DFT results

With PBEsol, we obtain for the square-microfaceted, densely packed step (type A) on the (111) surface, terminated by N atoms, of cubic TiN (titanium nitride) (space group #225) (unreconstructed, one layer high, from the vicinal (223) surface with terraces 12.0 Å wide, second lowest-energy edge termination in PBEsol at midway chemical potentials, whose least coordinated atom is Ti with 3 neighbours, with 1.3 fewer N atoms per period than the crystal and its terraces would have, for the N atom with 5 neighbours within 2.53 Å) an outward displacement from the bulk site (normal to the vicinal surface) of -0.02 Å and a mean change in its bond lengths from the bulk of -1.8 %. With PBEsol, we obtain for the step edge parallel to [1$\bar{2}$10] (vicinal tilt toward (10$\bar{1}$0)) between (10$\bar{1}$1) terraces of hexagonal Ru (ruthenium) (space group #194) (unreconstructed, terrace ending in a close pair of planes, one layer high, from the vicinal (30-32) surface with terraces 13.4 Å wide, lowest-energy edge termination in PBEsol, whose least coordinated atom is Ru with 8 neighbours, mean over the Ru atoms with 9 neighbours within 3.15 Å) an outward displacement from the bulk site (normal to the vicinal surface) of -0.06 Å, a mean change in its bond lengths from the bulk of -0.9 % and a centre of its occupied d states (relative to the Fermi level) of -2.73 eV. With PBEsol, we obtain for the step along [010] on the (100) surface of Rh (space group Fm-3m) (unreconstructed, one layer high, from the vicinal (701) surface with terraces 13.2 Å wide, for the Rh atom with 11 neighbours within 3.20 Å) an outward displacement from the bulk site (normal to the vicinal surface) of 0.03 Å, a mean change in its bond lengths from the bulk of -0.8 % and a centre of its occupied d states (relative to the Fermi level) of -3.00 eV. Calculations on a (101)-oriented surface of tetragonal MoSi$_2$ (molybdenum disilicide) (space group #139) (C11b structure, 17.8 Å slab, relaxed in the 1×1 cell, cut between atomic planes 0.98 Å apart, with Si outermost on both sides, for the Mo atom 0.89 Å below the outermost atom) with r2SCAN yield an outward displacement from the bulk site of -0.07 Å, a lateral displacement from the bulk site of 0.06 Å, a Bader charge of 0.17 e and a shortest Mo-Si distance of 2.546 Å. With r2SCAN, we obtain for a (110)-oriented surface of cubic NiSi$_2$ (nickel disilicide) (space group #225) (fluorite-type structure, 17.1 Å slab, relaxed in the 1×1 cell, cut between atomic planes 1.90 Å apart, with Ni and Si outermost on both sides, for the Ni atom 0.07 Å below the outermost atom) an outward displacement from the bulk site of -0.06 Å, a lateral displacement from the bulk site of 0.00 Å, a Bader charge of -0.68 e and a shortest Ni-Si distance of 2.246 Å. Calculations on the open ledge with line direction [11$\bar{2}$] on the (111)-oriented surface of CoSi$_2$ (cobalt disilicide) (fluorite structure, unreconstructed, terrace ending in a whole Si-Co-Si layer, one layer high, from the vicinal (153) surface with terraces 5.6 Å wide, lowest-energy edge termination in PBEsol at midway chemical potentials, whose least coordinated atom is Si with 5 neighbours, with 1 more Si atom per period than the crystal and its terraces would have, for the Si atom with 7 neighbours within 2.76 Å) with PBEsol yield an outward displacement from the bulk site (normal to the vicinal surface) of -0.04 Å and a mean change in its bond lengths from the bulk of -0.6 %. With PBEsol, we obtain for the [001]-oriented step edge on the (110) face of cubic NiAl (nickel monoaluminide) (space group #221) (unreconstructed, one layer high, from the vicinal (430) surface with terraces 14.2 Å wide, second lowest-energy edge termination in PBEsol at midway chemical potentials, whose least coordinated atom is Ni with 8 neighbours, with 0.5 fewer Al atoms per period than the crystal and its terraces would have, mean over the Al atoms with 10 neighbours within 2.98 Å) an outward displacement from the bulk site (normal to the vicinal surface) of 0.07 Å and a mean change in its bond lengths from the bulk of 0.8 %. With r2SCAN, we obtain for a (210)-oriented surface of cubic NaCl (sodium chloride) (space group #225) (16.3 Å slab, relaxed in the 1×1 cell, cut between atomic planes 1.25 Å apart, with Na and Cl outermost on both sides, for the Na atom 0.16 Å below the outermost atom) an outward displacement from the bulk site of -0.11 Å, a lateral displacement from the bulk site of 0.16 Å, a Bader charge of 0.89 e and a shortest Na-Cl distance of 2.653 Å. Calculations on the (100) surface of Al3Sc (space group Pm-3m) (L12 structure, 16.3 Å slab, relaxed in the 1×1 cell, cut between atomic planes 2.04 Å apart, with Al and Sc outermost on one side and Al on the other, on the side cut with Al and Sc outermost, for the outermost Sc atom) with r2SCAN yield an outward displacement from the bulk site of 0.05 Å, a lateral displacement from the bulk site of 0.00 Å, a Bader charge of 1.31 e and a shortest Sc-Al distance of 2.891 Å. With PBEsol, we obtain for a kink in a step parallel to the [1$\bar{1}$1] direction on the (110) facet of cubic Mo (molybdenum) (space group #229) (unreconstructed, from the vicinal (11 7 -2) surface with kinks 7.2 Å apart and terraces 8.6 Å wide, mean over the Mo atoms with 12 neighbours within 3.25 Å) an outward displacement from the bulk site (normal to the vicinal surface) of 0.04 Å, a mean change in its bond lengths from the bulk of -0.4 % and a centre of its occupied d states (relative to the Fermi level) of -2.54 eV. With r2SCAN, we obtain for the (210) surface of Cu (space group Fm-3m) (16.0 Å slab, relaxed in the 1×1 cell, cut between atomic planes 0.80 Å apart, for the Cu atom 1.43 Å below the outermost atom) an outward displacement from the bulk site of 0.04 Å, a lateral displacement from the bulk site of 0.01 Å, a Bader charge of 0.00 e and a shortest Cu-Cu distance of 2.432 Å. With r2SCAN, we obtain for a (100)-oriented surface of cubic RuAl (ruthenium aluminide) (space group #221) (17.9 Å slab, relaxed in the 1×1 cell, cut between atomic planes 1.49 Å apart, with Ru outermost on one side and Al on the other, on the side cut with Al outermost, for the outermost Al atom) (remark: r2SCAN probably overstates the clean faces' magnetism) an outward displacement from the bulk site of -0.21 Å, a lateral displacement from the bulk site of 0.00 Å, a Bader charge of 1.64 e, a shortest Al-Ru distance of 2.437 Å and an atomic magnetic moment of 0.00 μB. Calculations on a (01$\bar{1}$2)-oriented surface of hexagonal SiC (silicon carbide) (space group #186) (4H polytype, 16.5 Å slab, relaxed in the 1×1 cell, a cut that shares one atomic plane's atoms between the two sides, with C outermost on both sides, on one of the slab's two faces, for the Si atom 0.69 Å below the outermost atom) with r2SCAN (remark: may depend on the slab's thickness) yield an outward displacement from the bulk site of 0.16 Å, a lateral displacement from the bulk site of 0.10 Å, a Bader charge of 2.79 e, a shortest Si-C distance of 1.831 Å and an atomic magnetic moment of 0.00 μB. Calculations on a (001)-oriented surface of orthorhombic TiSi$_2$ (titanium disilicide) (space group #70) (C54 structure, axes b < a < c, 17.0 Å slab, relaxed in the 1×1 cell, cut between atomic planes 2.13 Å apart, with Ti and Si outermost on both sides, for the outermost Ti atom) with r2SCAN yield an outward displacement from the bulk site of -0.01 Å, a lateral displacement from the bulk site of 0.00 Å, a Bader charge of 1.20 e and a shortest Ti-Si distance of 2.553 Å. With r2SCAN, we obtain for a (211)-oriented surface of cubic Al (aluminum) (space group #225) (15.5 Å slab, relaxed in the 1×1 cell, cut between atomic planes 0.81 Å apart, for the Al atom 0.77 Å below the outermost atom) an outward displacement from the bulk site of -0.05 Å, a lateral displacement from the bulk site of 0.01 Å, a Bader charge of 0.00 e and a shortest Al-Al distance of 2.768 Å. With PBEsol, we obtain for the close-packed B-type step (triangular microfacet) on the (111) surface of cubic Ir (iridium) (space group #225) (unreconstructed, one layer high, from the vicinal (331) surface with terraces 5.5 Å wide, for the Ir atom with 11 neighbours within 3.25 Å) an outward displacement from the bulk site (normal to the vicinal surface) of 0.06 Å, a mean change in its bond lengths from the bulk of 0.0 % and a centre of its occupied d states (relative to the Fermi level) of -3.61 eV. With r2SCAN, we obtain for a (0001)-oriented surface of trigonal SiO$_2$ (silica) (space group #152) (α-quartz structure, 16.2 Å slab, relaxed in the 1×1 cell, cut between atomic planes 0.54 Å apart, with O outermost on both sides, for the Si atom 0.66 Å below the outermost atom) (remark: may depend on the slab's thickness; the slab may have begun to change phase, so it may depend on the thickness) an outward displacement from the bulk site of 0.80 Å, a lateral displacement from the bulk site of 1.37 Å, a Bader charge of 3.25 e and a shortest Si-O distance of 1.608 Å.